Task: estimate the HSE06 ΔSCF result for an O atom (bonded to 1 B at 1.36 Å and 1 Si at 1.62 Å with an angle of 130°; bonded to the added B; 5.2 Å into the amorphous SiO2 from the interface) at a Si dangling bond (backed by three O) with B in place of the Si (charge 0; 4.1 Å into the amorphous SiO2 from the interface) in a stack of SiO2 on Si(110) (remark: atoms' shifts narrowly missed their lab check; one small model of the interface).
Answer: O 1s binding energy shift relative to the average inside the defect-free amorphous SiO2 0.13 eV

Task: estimate the GGA-PBEsol result for vacancy-compensated In-doped Pca2₁ HfO2, In on 6.25% of cation sites and vacancies on 1.56% of O sites ((001)-oriented film at 0% epitaxial strain, biaxial, one Hf30In2O63 special quasirandom structure, uniform switching through the t-phase) (remark: the same calculation in r2SCAN+rVV10 missed its lab check; real films switch at far lower fields).
Answer: forward intrinsic coercive field (maximum-slope estimate from the switching path) 15.4 MV/cm and backward-switching intrinsic E_c, from the steepest gradient of the energy–polarization path 15.0 MV/cm

Task: estimate the HSE06 on r2SCAN geometries result for an O atom (bonded to 2 Ga and 2 Zn; 3.02 Å from the defect) at an O vacancy (charge 0; the missing O was bonded to 2 Ga and 1 Zn; nearest metals Ga at 1.3 Å, Zn at 1.8 Å, Ga at 2.4 Å, Ga at 2.9 Å and Zn at 3.5 Å) in amorphous oxide of Ga and Zn in the atomic ratio 5:1 (remark: such values missed their lab check; a learned potential made the glass).
Answer: ¹⁷O quadrupolar coupling constant C_Q 2.65 MHz

Q: What does r2SCAN+rVV10 give for a shorted metal-ferroelectric-metal structure of Pca2_1 Hf0.5Zr0.5O2(001) with Mo(110) as top and bottom electrodes (8 cation planes thick, ordered alloy, bcc Mo strained to fit the film, abrupt single-domain model, polarization counted from cubic fluorite, with Mg in place of all the outermost cations and 1 O removed for each outermost cation at its top interface, polarized away from the top interface, at the interface that the polarization points toward) (remark: not checked against measurements; the film became distorted at an interface; the film reconstructed here)?
A: The Zr(film)–Mo(electrode) contacts per unit interface area is 13.9 per nm², the d_min(Zr_film–Mo_electrode) is 2.82 angstrom and the average Zr(film)–Mo(electrode) contact distance is 3.21 angstrom.